Computed values

Na$_{3}$EuF$_{7}$ [Cm] / r2SCAN shifted to the HSE06 gap / refractive index n$_{b}$ at 589 nm: 1.26 / real part of the refractive index at 589 nm with the electric field 6° off the a axis: 1.04 / refractive index (589 nm, nearly ⊥ ab plane): 1.25
RbK(NH2)2 [Pm] / r2SCAN+rVV10 shifted to the HSE06 gap / refractive index n$_{b}$ at 589 nm: 1.59 / refractive index along c* at a wavelength of 589 nm: 1.63 / refractive index along the a axis at 589 nm: 1.70
BaLuF5 [C2/c] / r2SCAN shifted to the HSE06 gap / real part of the refractive index at 589 nm with the electric field 36° off the a axis: 1.55 / n(589 nm) at 39° from c: 1.56 / refractive index n$_{b}$ at 589 nm: 1.57
monoclinic double perovskite Sr$_{2}$MnTeO$_{6}$ / r2SCAN+U shifted to the HSE06 gap / refractive index n$_{b}$ at 589 nm: 2.01 / real part of the refractive index at 589 nm with the electric field 12° off the a axis: 2.01 / n(589 nm) at 23° from c: 2.02
Sr$_{2}$CaSnH$_{2}$ [Cmcm] / r2SCAN+rVV10 shifted to the HSE06 gap / refractive index along the a axis at 589 nm: 2.40 / refractive index n$_{b}$ at 589 nm: 3.64 / refractive index along the c axis at 589 nm: 2.44
AgMnO$_{2}$ [C2/m] / r2SCAN+U shifted to the HSE06 gap / real part of the refractive index at 589 nm with the electric field 49° off the a axis: 2.43 / n(589 nm) at 37° from c: 2.55 / n (λ = 589 nm, E at 7° to b): 2.78
LiMn$_{2}$(PO$_{4}$)$_{2}$ [P2$_{1}$] / r2SCAN+U shifted to the HSE06 gap / n(589 nm) at 4° from c: 0.21 / refractive index n$_{b}$ at 589 nm: 0.92 / n (λ = 589 nm, E nearly ⊥ bc): 1.80
Tl2HgSnSe4 [I-42m] / r2SCAN+rVV10 shifted to the HSE06 gap / n$_{o}$(589 nm): 3.80 / refractive index along the c axis at 589 nm: 3.86
Li$_{2}$V(CO$_{3}$)$_{2}$ [P2$_{1}$/c] / r2SCAN+U shifted to the HSE06 gap / refractive index n$_{b}$ at 589 nm: 1.60 / n(589 nm) at 12° from c: 1.72 / real part of the refractive index at 589 nm with the electric field 17° off the a axis: 1.77
CrV$_{2}$O$_{6}$ [P$\bar{1}$] / r2SCAN+U shifted to the HSE06 gap / n (λ = 589 nm, E at 54° to b): 2.24 / real part of the refractive index at 589 nm with the electric field 37° off the a axis: 2.30 / n(589 nm) at 22° from c: 2.48
BiMn$_{2}$PaO$_{8}$ [I$\bar{4}$m2] / r2SCAN+U shifted to the HSE06 gap / n$_{o}$(589 nm): 2.81 / refractive index along the c axis at 589 nm: 2.83
C$_{4}$H$_{6}$N$_{6}$O$_{3}$ [C2/c] / r2SCAN+rVV10 shifted to the HSE06 gap / refractive index (589 nm, nearly ⊥ ab plane): 1.59 / real part of the refractive index at 589 nm with the electric field 3° off the a axis: 1.83 / refractive index n$_{b}$ at 589 nm: 2.21
NbOTe$_{4}$Cl$_{4}$ [P$\bar{1}$] / r2SCAN+rVV10 shifted to the HSE06 gap / n (λ = 589 nm, E at 24° to b): 3.02 / real part of the refractive index at 589 nm with the electric field 47° off the a axis: 3.20 / n(589 nm) at 43° from c: 3.73
Tl$_{3}$VCl$_{7}$ [Cm] / r2SCAN+U+rVV10 shifted to the HSE06 gap / n(589 nm) at 5° from c: 1.66 / refractive index n$_{b}$ at 589 nm: 1.82 / n (λ = 589 nm, E nearly ⊥ bc): 2.36
SrZnOSe [P2$_{1}$2$_{1}$2$_{1}$] / r2SCAN shifted to the HSE06 gap / refractive index along the a axis at 589 nm: 2.19 / refractive index n$_{b}$ at 589 nm: 2.33 / refractive index along the c axis at 589 nm: 2.20
Rb$_{3}$Y$_{2}$NpSe$_{6}$ [C2/m] / r2SCAN+rVV10 shifted to the HSE06 gap / refractive index (589 nm, nearly ⊥ ab plane): 2.25 / real part of the refractive index at 589 nm with the electric field 3° off the a axis: 2.44 / refractive index n$_{b}$ at 589 nm: 2.58
C$_{8}$H$_{14}$N$_{6}$S$_{2}$Zn [P$\bar{1}$] / r2SCAN+rVV10 shifted to the HSE06 gap / n(589 nm) at 47° from c: 1.67 / n (λ = 589 nm, E at 46° to b): 2.08 / real part of the refractive index at 589 nm with the electric field 40° off the a axis: 2.69
Cs2Sr2SbP [P4mm] / r2SCAN+rVV10 shifted to the HSE06 gap / n$_{o}$(589 nm): 2.90 / refractive index along the c axis at 589 nm: 2.93
NaNpSn$_{2}$Cl$_{8}$ [P$\bar{1}$] / r2SCAN+rVV10 shifted to the HSE06 gap / real part of the refractive index at 589 nm with the electric field 34° off the a axis: 1.89 / n (λ = 589 nm, E at 42° to b): 1.93 / n(589 nm) at 35° from c: 1.98
CmVS$_{3}$ [Pnma] / r2SCAN shifted to the HSE06 gap / refractive index along the a axis at 589 nm: 2.75 / refractive index n$_{b}$ at 589 nm: 3.47 / refractive index along the c axis at 589 nm: 3.65
Na$_{2}$BiSbO$_{4}$ [C2] / r2SCAN shifted to the HSE06 gap / refractive index n$_{b}$ at 589 nm: 2.13 / n(589 nm) at 20° from c: 2.29 / real part of the refractive index at 589 nm with the electric field 59° off the a axis: 2.40
Tb$_{3}$CuSnS$_{7}$ [P6$_{3}$] / r2SCAN shifted to the HSE06 gap / n$_{o}$(589 nm): 2.79 / refractive index along the c axis at 589 nm: 2.75
Ca$_{4}$NpN$_{5}$ [I4/m] / r2SCAN shifted to the HSE06 gap with spin–orbit coupling / n$_{o}$(589 nm): 2.71 / refractive index along the c axis at 589 nm: 2.73
YbClF [P4/nmm] / r2SCAN shifted to the HSE06 gap with spin–orbit coupling / n$_{o}$(589 nm): 2.02 / refractive index along the c axis at 589 nm: 1.89
Sr$_{2}$MnS$_{2}$F$_{2}$ [P$\bar{4}$m2] / r2SCAN shifted to the HSE06 gap / n$_{o}$(589 nm): 2.10 / refractive index along the c axis at 589 nm: 2.00
NH$_{4}$HF$_{2}$ [Pmna] / r2SCAN+rVV10 shifted to the HSE06 gap / refractive index along the a axis at 589 nm: 1.40 / refractive index n$_{b}$ at 589 nm: 1.38 / refractive index along the c axis at 589 nm: 1.40; vs experiment: refractive index 1.39 (solid, at 589 nm, single value), refractive index 1.39 (solid, at 589 nm)
Gd2ICl5 [Pm] / r2SCAN+rVV10 shifted to the HSE06 gap / n (λ = 589 nm, E nearly ⊥ bc): 1.97 / n(589 nm) at 7° from c: 2.03 / refractive index n$_{b}$ at 589 nm: 2.06
SbTeAt [C2/m] / r2SCAN shifted to the HSE06 gap with spin–orbit coupling / n(589 nm) at 7° from c: 3.69 / refractive index n$_{b}$ at 589 nm: 4.31 / n (λ = 589 nm, E nearly ⊥ bc): 4.76
SrFeF$_{5}$ [P2$_{1}$/c] / r2SCAN+U shifted to the HSE06 gap / refractive index along the c axis at 589 nm: 1.47 / refractive index at 589 nm normal to the bc plane: 1.49 / refractive index n$_{b}$ at 589 nm: 1.49
NaBiWMoO$_{8}$ [I$\bar{4}$] / r2SCAN shifted to the HSE06 gap / n$_{o}$(589 nm): 2.30 / refractive index along the c axis at 589 nm: 2.23
TeSeO [P2$_{1}$/m] / r2SCAN+rVV10 shifted to the HSE06 gap / real part of the refractive index at 589 nm with the electric field 39° off the a axis: 2.69 / n(589 nm) at 45° from c: 4.01 / refractive index n$_{b}$ at 589 nm: 4.24
CaCoF$_{5}$ [C2/c] / r2SCAN+U shifted to the HSE06 gap / refractive index along the c axis at 589 nm: 1.48 / refractive index n$_{b}$ at 589 nm: 1.49 / refractive index at 589 nm normal to the bc plane: 1.59